Calculated properties

Q: What does DD-PBE0 on HSE06 geometries give for N in an interstitial position in α-quartz SiO2 (P3221) (charge 0, spin 1/2, about C1 symmetry, nucleus: Si with 4 O at 1.61 Å, 4.23 Å from the atom with the most spin)?
A: The spin density integrated over the atom's Voronoi cell is 0.000 electrons.

Task: estimate the DD-PBE0 on HSE06 geometries result for substitutional In paired with substitutional Sn in Si (charge 0, spin 1/2, about C3v symmetry, nucleus: Sn with 3 Si at 2.52 Å and 1 In at 2.80 Å, part of the defect and with the most spin).
Answer: spin density integrated over the atom's Voronoi cell 0.221 electrons

Task: estimate the PBEsol on HSE06 geometries result for Fe on Si's site in Si2N2O (Cmc21) (charge 0, spin 2, about C1 symmetry, nucleus: Si with 1 O at 1.62 Å and 3 N at 1.70 to 1.73 Å, 3.11 Å from the atom with the most spin).
Answer: spin density integrated over the atom's Voronoi cell 0.022 electrons

Q: What does HSE06 give for Fe in an interstitial position in 4H-SiC (P63mc) (4H polytype, charge -1, spin 1/2, about C1 symmetry, nucleus: Si with 4 C at 1.87 to 1.95 Å and 1 Fe at 2.25 Å, 2.25 Å from the atom with the most spin)?
A: The spin density integrated over the atom's Voronoi cell is -0.013 electrons, the PAW-sphere s spin population of the atom is -0.001 electrons, the p-projected spin magnetization within the atom's PAW sphere is -0.006 electrons and the integrated d spin density inside the atomic PAW sphere is -0.001 electrons.